Simulation summary

When antipolar orthorhombic (Pbca) Hf0.5Zr0.5O2 with Si on 6.25% of the cation sites and Ce on 6.25% of the cation sites (stress-free, one quasi-random Hf14Zr14Si2Ce2O64 cell) is calculated with r²SCAN+rVV10, the average Bader charge per Si atom is 3.27 e, the average Bader charge per Hf atom is 2.73 e, the average Bader charge per Zr atom is 2.69 e, the average Bader charge per Ce atom is 2.41 e and the average Bader charge per O atom is -1.36 e.
When the aqueous [Au(C2H2N3)2]⁻ ion (linear, singlet, ligand bound by 2 ring N; ligand, in any protonation state: 1,2,4-triazole) is calculated with ωB97M-V/SMD//B3LYP-D4 with no outer waters, the highest occupied molecular orbital (HOMO) energy is -9.151 eV, the LUMO level (possibly a diffuse orbital) is 1.335 eV, the gas-to-solution transfer energy (continuum solvent model) is -212.4 kJ mol⁻¹ and the dipole moment about the center of mass is 1.69 D.
When a substitutional Hf impurity in diamond (C) (charge -1, spin 1/2, about D2d symmetry, nucleus: C with 4 C at 1.49 to 1.57 Å, 2.6 Å from the atom with the most spin, mean of 8 alike) is calculated with r²SCAN on HSE06 geometries (remark: in a test radical the isotropic part was over 25% off the all-electron value), the isotropic ¹³C hyperfine coupling constant is 60.3 MHz and the anisotropic ¹³C HFC A_aniso (A∥ = A_iso + 2A_aniso) is 0.70 MHz.
We ran HSE06-D3//r²SCAN+rVV10 on MeOH adsorbed on α-cristobalite SiO2(101) with 4.9 OCH3 per nm² (adsorbed without dissociation, 0.61/nm²) (remark: not checked against measurements; distant slab atoms move, so it may depend on the cell's size) and found that its adsorption energy E_ads (negative = exothermic) is -0.41 eV.
We ran PBEsol ΔSCF on r²SCAN+rVV10 geometries on a Hf atom (bonded to 4 I, and to 3 N of the surface) of intact adsorbed HfI4 on fully NH-covered TiN(111), with NH on the N sites that continue the bulk lattice (coverage 1.08 × 10¹⁴ cm⁻²) (remark: not checked against measurements; an idealized termination; less sure for a transition metal in a compound) and found that its work-function-corrected Hf 4f7/2 binding energy shift vs. Hf with 4 bonded I neighbours in HfI4 vapour (Φ of the adsorbate-free surface added) is -4.21 eV.
We ran HSE06+rVV10 on r²SCAN+rVV10 geometries on one Sr atom on free-standing monolayer GaS with one S vacancy in the upper face (remark: the same calculation in r2SCAN+rVV10 missed its lab check) and found that its −ΔE_ads at the most stable site, relative to the free atom is 2.83 eV, its energy at the penetration transition state, referenced to the free atom is -0.58 eV, its energy change from an adatom on the pristine sheet to the most stable site is -1.39 eV and its transition-state energy for passing through the sheet, relative to an adatom on the pristine sheet is 0.86 eV.
When a defect pair of Mg on the Si site and a F interstitial in 4H-SiC (P63mc, hexagonal) (Si_h site, net magnetic moment 0 μB at q = -1 and 1 μB at q = -2, not the lowest-energy form but a metastable one at q = -1) is calculated with HISS (remark: one charge is never the lowest (negative U)), the ΔQ (-1/-2) is 8.86 amu^½ Å and the max. atomic displacement, -1/-2 is 1.86 Å.
When the gas-phase protolysis Rh(EtCp)(chd) + N2H4 → Rh(NH2NH)(chd) + EtCpH (EtCpH: 1-ethylcyclopentadiene, chd: 1,3-cyclohexadiene) is calculated with PW6B95-D3(BJ)//ωB97X-D3(BJ) (remark: the same calculation in ωB97M-V missed its lab check on transition metals' reaction enthalpies), the enthalpy of reaction at 298 K is 149.1 kJ mol⁻¹.